DFT results

According to rev-vdW-DF2, Al(dmap)(CH3) adsorbed on Al-terminated θ-CuAl2(001) (dmap: 1-dimethylamino-2-propoxide) has a nearest-neighbour distance from adsorbate Al to surface Al of 2.60 angstrom, a d$_{min}$(O–Al), adsorbate O to surface Al of 1.90 angstrom, an Al–C bond distance in the adsorbate of 1.99 angstrom, a maximum C–C bond distance in the adsorbate of 1.53 angstrom, an Al–O bond distance in the adsorbate of 1.89 angstrom and a C–O bond distance in the adsorbate of 1.45 angstrom.